* K2Pu2O7 [C2/c]: r²SCAN shifted to the HSE06 gap calculated onset above band gap 0.08 eV, onset of direct absorption at 10 per μm 2.20 eV, direct absorption at 589 nm 1.1 per μm, efficiency of an ideal solar cell 0.5 μm thick by direct absorption 19.8 %
* IrTlPbH6 [P3m1]: r²SCAN shifted to the HSE06 gap+SOC calculated onset above band gap 0.06 eV, onset of direct absorption at 10 per μm 2.73 eV, direct absorption at 589 nm 0.00 per μm, efficiency of an ideal solar cell 0.5 μm thick by direct absorption 9.6 %
* Ba2MnO4 [I4/mmm]: r²SCAN+U shifted to the HSE06 gap calculated onset above band gap 0.20 eV, onset of direct absorption at 10 per μm 2.62 eV, direct absorption at 589 nm 9.0 per μm, efficiency of an ideal solar cell 0.5 μm thick by direct absorption 21.6 %
* RbKAsH [Cm]: r²SCAN+rVV10 shifted to the HSE06 gap calculated onset above band gap 0.20 eV, onset of direct absorption at 10 per μm 2.80 eV, direct absorption at 589 nm 2.9 per μm, efficiency of an ideal solar cell 0.5 μm thick by direct absorption 19.9 %
* ThU4O10 [C2]: r²SCAN+U shifted to the HSE06 gap calculated onset above band gap 0.17 eV, onset of direct absorption at 10 per μm 2.93 eV, direct absorption at 589 nm 0.00 per μm, efficiency of an ideal solar cell 0.5 μm thick by direct absorption 8.0 %
* BaScSe2F [P4/mmm]: r²SCAN shifted to the HSE06 gap calculated onset above band gap 0.42 eV, onset of direct absorption at 10 per μm 2.82 eV, direct absorption at 589 nm 0.00 per μm, efficiency of an ideal solar cell 0.5 μm thick by direct absorption 13.8 %
* La2YNpO8 [P2/m]: r²SCAN shifted to the HSE06 gap calculated onset above band gap 0.37 eV, onset of direct absorption at 10 per μm 2.86 eV, direct absorption at 589 nm 0.00 per μm, efficiency of an ideal solar cell 0.5 μm thick by direct absorption 13.9 %
* AgInHfS3 [Cmcm]: r²SCAN shifted to the HSE06 gap calculated onset above band gap 0.03 eV, onset of direct absorption at 10 per μm 1.48 eV, direct absorption at 589 nm 15 per μm, efficiency of an ideal solar cell 0.5 μm thick by direct absorption 32.6 %
* LiGdSeS [R3m]: r²SCAN shifted to the HSE06 gap calculated onset above band gap 0.63 eV, onset of direct absorption at 10 per μm 3.53 eV, direct absorption at 589 nm 0.00 per μm, efficiency of an ideal solar cell 0.5 μm thick by direct absorption 2.7 %
* KZrCl14 [P1]: r²SCAN+rVV10 shifted to the HSE06 gap calculated onset above band gap 0.01 eV, onset of direct absorption at 10 per μm 4.24 eV, direct absorption at 589 nm 1.8 per μm, efficiency of an ideal solar cell 0.5 μm thick by direct absorption 27.1 %
* Ba3Ta2VO9 [P-3m1]: r²SCAN+U shifted to the HSE06 gap calculated onset above band gap 0.43 eV, onset of direct absorption at 10 per μm 2.48 eV, direct absorption at 589 nm 0.00 per μm, efficiency of an ideal solar cell 0.5 μm thick by direct absorption 12.5 %
* BaSb2P [C2/m]: r²SCAN+rVV10 shifted to the HSE06 gap calculated onset above band gap 0.92 eV, onset of direct absorption at 10 per μm 1.34 eV, direct absorption at 589 nm 40 per μm, efficiency of an ideal solar cell 0.5 μm thick by direct absorption 2.0 %